Simulation summary

[r2SCAN meta-GGA] tetragonal Cu4YCaSi4 [P4/mmm, no. 123]: nearest-neighbour spacing d(Si–Si) = 2.34 Å, d_NN(Cu–Si) = 2.38 Å, d_NN(Y–Si) = 3.05 Å, d_NN(Ca–Si) = 3.06 Å
[r2SCAN+rVV10] monoclinic BiY4TeSe2 [P2/m, no. 10]: cell volume per atom = 26.7 Å3/atom
[r2SCAN meta-GGA] tetragonal Mg5Ca2As3N2 [I4/mmm, no. 139]: interband part of Im ε(ω) at a photon energy of 0.5 eV = 15, interband part of Im ε(ω) at a photon energy of 0.75 eV = 9.2, interband part of Im ε(ω) at a photon energy of 1 eV = 7.7, interband part of Im ε(ω) at a photon energy of 1.25 eV = 4.1, interband part of Im ε(ω) at a photon energy of 1.5 eV = 2.6, interband part of Im ε(ω) at a photon energy of 2 eV = 0.62
[r2SCAN meta-GGA] orthorhombic NiLa [Pnma, no. 62]: interband part of Im ε(ω) at a photon energy of 3 eV = 13, interband part of Im ε(ω) at a photon energy of 5 eV = 5.6
[r2SCAN+rVV10] monoclinic SeBrCl3 [Cc, no. 9]: m_h* along b = 1.6 m0, hole effective mass at 11° from the normal to the ab plane = 1.8 m0, m_h at 11° to [100] = 3.5 m0
[r2SCAN+rVV10] triclinic Al2ZnTe2Se2 [P1, no. 1]: elastic stiffness constant C45 = -0.1 GPa, elastic stiffness constant C46 = 0.7 GPa, elastic stiffness constant C56 = 0.2 GPa
[r2SCAN+rVV10] triclinic C17H15NO [P-1, no. 2]: d_NN(H–N) = 1.03 Å, d_NN(C–H) = 1.08 Å, d_NN(C–O) = 1.23 Å, nearest-neighbour spacing d(C–C) = 1.35 Å
[r2SCAN+rVV10] Tl2NbO3F [I4mm]: Tl 6s orbital occupancy per atom = 1.8, centroid of the occupied Tl 6s PDOS (E_VBM = 0) = -2.87 eV, Tl 6p orbital occupancy per atom = 0.6, centroid of the occupied Tl 6p PDOS (E_VBM = 0) = -3.37 eV, Nb 4d orbital occupancy per atom = 2.5, centroid of the occupied Nb 4d PDOS (E_VBM = 0) = -3.96 eV
[r2SCAN+U] rhombohedral KVS2O8 [R-3, no. 148]: μ_V = 1.58 μB
[r2SCAN meta-GGA] rhombohedral BiPd8Ba3 [R3m, no. 160]: interband part of Im ε(ω) at a photon energy of 3 eV = 14, interband part of Im ε(ω) at a photon energy of 5 eV = 6.9
[r2SCAN+rVV10] AgSn3Cl7 [P21]: enthalpy of formation = -1.07 eV per atom
[r2SCAN meta-GGA] monoclinic GaPd5 [C2/m, no. 12]: bare conduction-electron plasma energy E_p = 5.07 eV, smallest principal Drude plasma energy ħω_p = 4.44 eV, plasmonic FOM (−Re ε/Im ε) at 633 nm = 0.50, solar absorptivity of the opaque material = 33 %, visible light transmission (VLT) through a 10 nm film = 25 %, spectral extent of optical hyperbolicity = 0.00 eV
[r2SCAN meta-GGA] tetragonal SnAl2Pd7 [I4/mmm, no. 139]: bulk modulus K = 152 GPa
[r2SCAN+rVV10] rhombohedral InTl4K3Br8 [R-3m, no. 166]: enthalpy of formation = -1.28 eV per atom
[r2SCAN+rVV10] monoclinic B8S16 [P2_1/c, no. 14]: d_NN(B–S) = 1.80 Å
[r2SCAN meta-GGA] monoclinic NbTiSc2N4 [P2/m, no. 10]: mean atoms-in-molecules (AIM) basin volume for Sc = 8.5 Å³, mean atoms-in-molecules (AIM) basin volume for Ti = 8.1 Å³, mean atoms-in-molecules (AIM) basin volume for Nb = 10.9 Å³, mean atoms-in-molecules (AIM) basin volume for N = 12.2 Å³
[r2SCAN+rVV10] trigonal CoN2F2 [P-3m1, no. 164]: magnitude of e²qQ/h at the N site = 5.68 MHz, position of the highest-frequency peak in the nitrogen NQR spectrum = 4.26 MHz, principal EFG component V_zz at the F site = -4.42 ×10²¹ V/m², (V_xx − V_yy)/V_zz at the F site = 0.07
[r2SCAN meta-GGA] Sc2(SeO3)2(SeO4) [P21/c]: bulk-to-shear modulus ratio = 1.70, v_l = 5.04 km s⁻¹, transverse elastic wave velocity v_t = 2.90 km s⁻¹, Debye velocity = 3.22 km s⁻¹, Debye temperature T_D = 391 K, theoretical minimum κ_L = 1.0 W/m·K
[r2SCAN+U] triclinic Ni3ZnB4O10 [P1, no. 1]: elastic stiffness constant C45 = -11.9 GPa, elastic stiffness constant C46 = 11.9 GPa, elastic stiffness constant C56 = -9.1 GPa
[r2SCAN meta-GGA] KNO2 [P21/c]: slope of E_g versus pressure = -136 meV/GPa, computed band-gap deformation potential dE_g/d ln V = 1.49 eV, computed volume deformation potential of the minimum direct band gap = 1.88 eV, bulk modulus = 10.9 GPa
[r2SCAN+rVV10] orthorhombic NpScCsSe5 [Cmcm, no. 63]: μ_Np = 3.06 μB
[r2SCAN with spin–orbit coupling] triclinic C9H12N6OS [P-1, no. 2]: spin-orbit-induced spin splitting in the valence band = 0.00 meV, valence-band spin-splitting coefficient α = 0.00 eV Å, conduction band spin-splitting energy = 0.00 meV, k-linear conduction-band spin-splitting coefficient = 0.00 eV Å
[r2SCAN meta-GGA] orthorhombic GaCaSrSi [Amm2, no. 38]: ε_1 at 633 nm = 7.9, ε″(633 nm) = 18
[r2SCAN meta-GGA] tetragonal FeMoV2 [P4/mmm, no. 123]: plasma energy = 5.13 eV, RMS Fermi velocity = 4.73 ×10⁵ m/s, product of electrical resistivity ρ and carrier mean free path λ = 9.54 ×10⁻¹⁶ Ω m², plasma frequency along the direction where it is lowest = 5.05 eV, max. plasma freq. = 5.16 eV, electrical resistivity times electron mean free path (ρ·λ) for transport along the best axis = 9.16 ×10⁻¹⁶ Ω m²